Calculated properties

compound  symmetry  theory  remark  formation enthalpy [eV/atom]
intermetallic Cr$_{3}$Fe$_{5}$  Cmmm  PET-OMat-S (machine-learned potential)  -  0.11
ordered Zr$_{0.5}$Hf$_{0.5}$WC$_{2}$  C2/m  BLYP  -  -0.57
Ti$_{2}$HfSiO$_{8}$  Pmmn  MACE-MPA-0 (machine-learned potential)  -  -3.14
intermetallic LaNi$_{3}$PtIn$_{6}$  Amm2  r2SCAN  -  -0.40
C5P4  R3c  HSE06+D3(BJ)  -  1.28
Sn$_{3}$WS$_{5}$Se$_{3}$  Cm  SevenNet-0 (machine-learned potential)  -  -0.42
YGG (Ga$_{5}$Y$_{3}$O$_{12}$)  -  r2SCAN  -  -2.83
NaScW2O8  P-3m1  r2SCAN  -  -2.64
ordered InGaTe$_{1.5}$S$_{1.5}$  Cm  PET-OMat-S+D3(BJ) (machine-learned potential)  -  -0.44
C$_{2}$H$_{16}$B$_{9}$N  P2$_{1}$  rVV10  -  -0.10
PdGeSe$_{4}$  P2/m  r2SCAN+rVV10  doubtful: it includes the strain energy of another functional's geometry  -0.27
intermetallic TiFe$_{3}$PtNi  Amm2  MACE-MPA-0 (machine-learned potential)  -  -0.25
C$_{54}$H$_{58}$Sn$_{2}$  P-1  PET-OMAD-S+D3(BJ) (machine-learned potential)  -  -0.01
intermetallic Pt$_{2}$Cu$_{2}$Zn  R-3m  r2SCAN+rVV10  -  -0.11
ReMo$_{2}$S$_{4}$Se$_{2}$  Cm  r2SCAN+D3(BJ)  -  -0.73
intermetallic Hf$_{2}$Ni$_{4}$ZnGa  P312  OFR2  doubtful: it includes the strain energy of another functional's geometry  -0.53